First-principles data

Task: estimate the transition-state theory on r2SCAN+rVV10 (no better than guessing on published processes) result for the initial uptake of tetrakis(dimethylamido)zirconium after the inhibitor bis(dimethylamino)dimethylsilane (100 Pa; a layer with a one-molecule gap in each cell wherever it stays) on bare TiN(100) versus hydroxylated monoclinic ZrO2(-111), with 4.5 bridging OH per nm² (under 10 Pa of precursor) (remark: this method missed its lab check on sticking probabilities; first steps on ideal surfaces, not a film's selectivity; this approach missed its lab check on selectivity; uptake on TiN(100) may be too high).
Answer: log10 of the uptake rate on TiN(100) over that on ZrO2 (150 °C) 0.0 and log10 of the uptake rate on TiN(100) over that on ZrO2 (250 °C) 0.0

Q: What does optB88-vdW on rev-vdW-DF2 geometries give for an ordered monolayer of the carboxylic acid C3H6O2 (R-COOH → RCOO* + H*, R = ethyl, H* on a surface anion) on unmodified ZrO2(-111) in the monoclinic phase (grafting density 4.51 molecules/nm², 2 per simulation cell) (remark: this kind of calculation missed its lab check; such changes were mostly too negative)?
A: The change in work function on coating (the step in the vacuum level, with no band bending) is -0.90 eV.